First-principles data

## CH3CH2CHC adsorbed on the Al/Rh-terminated RhAl(110) surface
optB88-vdW//rev-vdW-DF2 results
remark: the same calculation in rev-vdW-DF2 missed its lab check
formation energy referenced to gas-phase CH4 and H2: 3.58 eV

## self-trapped-hole peroxide center with net charge +2 in amorphous In-Zn mixed oxide ([In]:[Zn] = 1:2), on atoms within a few Å of an O site at the top of the valence band, originally bonded to Zn at 1.92 Å, Zn at 1.94 Å, In at 2.09 Å, Zn at 2.10 Å, Fermi level at the conduction band minimum, against the perfect film
DD-PBE0 results
remark: a learned potential made the glass; not checked against measurements, and a related check on crystals missed; one site in one model
E^f (q = +2): 3.48 eV

## F_i in a-In-Zn-O (In:Zn = 1:3), fluoride site at q = -1, F–Zn bond lengths 2.06 and 2.10 Å, Fermi level at the CBM, referenced to ½F2
HSE06 (relaxed in HSE06) results
remark: a learned potential made the glass; not checked against measurements; one site in one model
E^f (q = -1): -2.49 eV

## CHC adsorbed on CN-precovered Ru(0001) with 3.9 CN per nm², A = 1.02 nm²
optB88-vdW//rev-vdW-DF2 results
remark: the same calculation in rev-vdW-DF2 missed its lab check on clean surfaces
formation energy referenced to gas-phase CH4 and H2: 2.49 eV
weakening of adsorption relative to the clean surface (positive if weaker): 0.52 eV

## Ta(N(CH3)2)4 adsorbed on N-terminated ε-TaN(10-11)
r2SCAN+rVV10//rev-vdW-DF2 results
remark: the same calculation in rev-vdW-DF2 missed its lab check
energy of formation from Ta(s), CH4(g), NH3(g) and H2(g): 3.79 eV

## CCHCO/Rh(111) adsorption system
RPBE//rev-vdW-DF2 results
remark: the same calculation in rev-vdW-DF2 missed its lab check
formation energy (gas-phase references: CH4, H2O, H2): 5.05 eV

## cyclo[CCCH(O)CHCHCH]* on Ir(211)
optB88-vdW//rev-vdW-DF2 results
remark: the same calculation in rev-vdW-DF2 missed its lab check
formation energy (gas-phase references: H2O, CH4, H2): 6.15 eV

## V_O near the a-HfO2/a-InGa3Zn2O8 interface, layer: amorphous InGa3Zn2O8, distance from interface 1: 1.4 Å, bonded atoms: 2 Ga + 1 Hf, Fermi level: VBM of a-InGa3Zn2O8, reference: O2 molecules
hybrid DFT (HSE06) results
remark: one site in one model; includes a wider rearrangement of the stack; not converged with the cell's size; a lower structure may be missing; not checked against measurements
defect formation energy E_f for q = +2: -3.77 eV

## CHCHCHCC adsorbate on the silicon-terminated (111) face of CoSi2 already covered by 16.1 additional silicon atoms per square nanometer, A = 1.12 nm²
RPBE//rev-vdW-DF2 results
remark: the same calculation in rev-vdW-DF2 missed its lab check on clean surfaces
formation energy referenced to gas-phase CH4 and H2: 8.91 eV
weakening of adsorption relative to the clean surface (positive if weaker): 0.73 eV

## Ga vacancy near the interface of Al2O3 on GaN(0001), 1.6 Å into the GaN from interface 2, the N face, (000-1), of GaN against Al2O3, at a site bonded to 4 N, Fermi level at the VBM of GaN, against α-Ga
DFT (r2SCAN) results
remark: one site in one model; the defect moves or rebonds away from this site; not checked against measurements
defect formation energy E_f for q = +3: 5.27 eV
defect formation energy E_f for q = +2: 5.72 eV
defect formation energy E_f for q = +1: 6.79 eV

## CH3C(CH2)CH2/Cu(111) adsorption system
optB88-vdW//rev-vdW-DF2 results
remark: the same calculation in rev-vdW-DF2 missed its lab check
formation energy referenced to gas-phase CH4 and H2: 3.37 eV

## MoO(C6H6) adsorbed on Mo(321)
optB88-vdW//rev-vdW-DF2 results
remark: the same calculation in rev-vdW-DF2 missed its lab check
energy of formation from Mo(s), CH4(g), H2O(g) and H2(g): 2.28 eV

## Zr (P63/mmc), neutral lattice vacancy
RPBE on r2SCAN geometries results
remark: not checked against measurements
defect formation energy: 2.05 eV

## fluorine incorporated in place of oxygen in an amorphous In-Zn-O network (In-to-Zn ratio of 5 to 1), O site originally coordinated by three In at 2.10, 2.11 and 2.15 Å, Fermi level at the CBM, relative to ½F2 and ½O2
DFT (r2SCAN) results
remark: a learned potential made the glass; not checked against measurements; one site in one model; may include the glass's own relaxation; the ion has left its site, so it's more like an interstitial near a neutral vacancy; in a larger cell the conduction band may take its electrons
E^f (q = -1): 1.13 eV

## Zr(CH3NCH2)(N(CH3)2)3 adsorbed on Si-terminated ZrSi2(021) (axes c < a < b)
optB88-vdW//rev-vdW-DF2 results
remark: the same calculation in rev-vdW-DF2 missed its lab check
energy of formation from Zr(s), CH4(g), NH3(g) and H2(g): 2.99 eV

## a-Ga2O3 containing one excess H2O as molecular water or two hydroxyls, at a site beside a void where it rests at charge 0 as two hydroxyls, with O bonded to Ga at 1.92 Å, Ga at 1.94 Å, and O bonded to Ga at 1.88 Å, Ga at 1.95 Å, Fermi level at the conduction band minimum, against water vapour
DD-PBE0 results
remark: a learned potential made the glass; not checked against measurements, and a related check on crystals missed; without dispersion; one site in one model
E^f (q = 0): -0.36 eV

## cyclo[C(CHCH2)CHCHCHCH]* on Ni(111)
optB88-vdW//rev-vdW-DF2 results
remark: the same calculation in rev-vdW-DF2 missed its lab check
formation energy referenced to gas-phase CH4 and H2: 5.94 eV

## N on O's site in amorphous In-Ga-Zn oxide (In:Ga:Zn = 4:1:1), at an O site originally bonded to Ga at 2.07 Å, In at 2.18 Å, In at 2.19 Å, In at 2.20 Å, Fermi level at the conduction band minimum, against ½N2 and ½O2
DD-PBE0 results
remark: a learned potential made the glass; not checked against measurements, and a related check on crystals missed; one site in one model
E^f (q = +1): 5.88 eV
E^f (q = -1): 4.30 eV

## Al(iPr-amd)Cl adsorbed on Al-terminated θ-CuAl2(001), iPr-amd: N,N'-diisopropylacetamidinate
RPBE//rev-vdW-DF2 results
remark: the same calculation in rev-vdW-DF2 missed its lab check
formation energy (reference states: Al(s), CH4(g), NH3(g), HCl(g), H2(g)): 6.85 eV

## V_O near the a-SiO2/a-InGaZnO4 interface, interface 1, depth 5.4 Å into a-InGaZnO4, CN(Ga) = 2, CN(In) = 1, CN(Zn) = 1, Fermi energy at the a-InGaZnO4 VBM, molecular O2 as reference
DFT (r2SCAN) results
remark: one site in one model; not checked against measurements
defect formation energy E_f for q = 0: 4.29 eV

## one H sitting in an O vacancy of amorphous Ga-Zn oxide having Ga:Zn = 2:1, mean across sites, EF at CBM, reservoirs ½O2 and ½H2
HSE06 (relaxed in HSE06) results
remark: a learned potential made the glass; not checked against measurements
E^f (q = +1): 3.94 eV

## one H sitting in an O vacancy of amorphous In-Ga oxide having In:Ga = 1:1, mean across sites, EF at CBM, reservoirs ½O2 and ½H2
HSE06 (relaxed in HSE06) results
remark: a learned potential made the glass; not checked against measurements; some of its traps are shallow in r2SCAN, and may ionise in a larger cell
E^f (q = -1): 4.71 eV

## O_i in a-In2O3, at a site where it rests at charge 0 as a peroxide ion, with O bonded to In at 2.15 Å, In at 2.40 Å, and O bonded to In at 2.20 Å, In at 2.23 Å, In at 2.26 Å, Fermi level at the conduction band minimum, against ½O2
DFT (r2SCAN) results
remark: a learned potential made the glass; not checked against measurements, and a related check on crystals missed; a single hole may be bound too weakly; one site in one model
E^f (q = -1): 0.77 eV

## SiCl2SiCl3 adsorbed on Si-terminated TiSi(210) (axes b < c < a)
optB88-vdW//rev-vdW-DF2 results
remark: the same calculation in rev-vdW-DF2 missed its lab check
formation energy (gas-phase references: HCl, SiH4, H2): -6.25 eV

## peroxide defect formed by hole self-trapping (charge state +2) in amorphous In-Ga-Zn-O (In:Ga:Zn = 2:1:1), averaged over sites at the VBM, EF = EC, relative to the pristine film
DD-PBE0 results
remark: a learned potential made the glass; not checked against measurements, and a related check on crystals missed
E^f (q = +2): 3.51 eV

## incorporated water (one molecule, as H2O or two hydroxyls) in InGaZnO4 glass cooled at 3 K ps⁻¹, at a site beside a void where it rests at charge 0 as two hydroxyls, with O bonded to Zn at 1.94 Å, Zn at 2.10 Å, In at 2.24 Å, and O bonded to Zn at 2.13 Å, In at 2.23 Å, In at 2.26 Å, Fermi level at the conduction band minimum, against water vapour
hybrid DFT (HSE06) results
remark: a learned potential made the glass; not checked against measurements, and a related check on crystals missed; without dispersion; one site in one model
E^f (q = 0): -0.72 eV

## SiHCl* on Si-terminated t-WSi2(112)
rev-vdW-DF2 results
remark: this method missed its lab check
formation energy (gas-phase references: SiH4, HCl, H2): -1.53 eV

## one added water molecule (whole or as two hydroxyls) in amorphous In-Zn oxide (In:Zn = 1:5), at a site beside a void where it rests at charge 0 as two hydroxyls, with O bonded to Zn at 2.05 Å, Zn at 2.06 Å, Zn at 2.21 Å, and O bonded to Zn at 1.95 Å, Zn at 2.01 Å, Zn at 2.05 Å, Fermi level at the conduction band minimum, against water vapour
DFT (r2SCAN) results
remark: a learned potential made the glass; not checked against measurements, and a related check on crystals missed; without dispersion; one site in one model; includes a lasting rearrangement of the glass
E^f (q = 0): -0.36 eV

## oxygen vacancy near the interface of silicon (001) with HfO2, 6.5 Å into the amorphous HfO2 from interface 1, the upper (001) face of Si against HfO2, at a site bonded to 3 Hf, Fermi level at the VBM of Si, against O2 molecules
hybrid DFT (HSE06) results
remark: one site in one model; not checked against measurements
defect formation energy E_f for q = +1: 4.57 eV
defect formation energy E_f for q = 0: 5.94 eV

## CH3CCHC(CH3)O adsorbed on Al-terminated RuAl(100)
RPBE//rev-vdW-DF2 results
remark: the same calculation in rev-vdW-DF2 missed its lab check
formation energy (gas-phase references: CH4, H2O, H2): 5.44 eV

## Hf(cyclo[CCHCHCHCH]) adsorbed on Si-terminated HfSi(210) (axes b < c < a)
RPBE//rev-vdW-DF2 results
remark: the same calculation in rev-vdW-DF2 missed its lab check
formation energy relative to Hf(s), CH4(g) and H2(g): 6.56 eV

## OH* on the Si-terminated hexagonal MoSi2(10-11) surface
r2SCAN+rVV10//rev-vdW-DF2 results
remark: the same calculation in rev-vdW-DF2 missed its lab check
formation energy referenced to gas-phase H2O and H2: -1.33 eV